First-principles data

formula & space group & functional & result \\
\hline
rhombohedral Sc₈CTe₄Se₃ & #166 & r²SCAN & Sc 3d PDOS at EF (states/eV/Sc atom) 0.70; C 2p PDOS at EF (states/eV/C atom) 0.026; Te 5s PDOS at EF (states/eV/Te atom) 0.002; Te 5p PDOS at EF (states/eV/Te atom) 0.068; Se 4p PDOS at EF (states/eV/Se atom) 0.031 \\
monoclinic Pt₅Cu & #12 & r²SCAN & Pt 5d PDOS at EF (states/eV/Pt atom) 1.20; Cu 3d PDOS at EF (states/eV/Cu atom) 0.37 \\